DFT results

AM05 gives substitutional Si on the B site (Si_B) (site 2 of 2) in ZnLiBO3 (P-1) (sublattice concentration 1/8) (remark: doubtful: it includes the strain energy of another functional's geometry) a substitution energy of 1.24 eV.

PET-OMat-S (machine-learned potential) predicts that Co substituting for Cr in CrMnPd6 (P4/mmm) (1 in 4) has a substitution energy of 0.61 eV.

hybrid DFT (HSE06) predicts that substitutional Ca on the vanadium site (Ca_V) in D022 Al3V (I4/mmm) (sublattice concentration 1/9) has a substitution energy of 3.04 eV.

hybrid DFT (HSE06) gives ZnRh5W4 (101) (P4/mmm) (8.2-Å-thick slab) an electronic DOS in a window of about ±0.2 eV centered on the Fermi energy of 0.547 states/eV per atom.